Simulation summary

Compound	Space group	System	Functional	Result
příbramite (CuSbSe₂)	Pnma	biaxially strained by +1.2% in the (010) plane	PET-MAD-S 1.6 (machine-learned potential)	ΔE vs. the undeformed cell 1.362 meV per atom; mean in-plane normal stress in the tension-positive convention 0.750 GPa
cadmium zinc tungsten oxide (CdZnW₂O₈)	P2	fixed MgZnW₂O₈ cell	DFT (LDA)	calculated band gap Eg 2.76 eV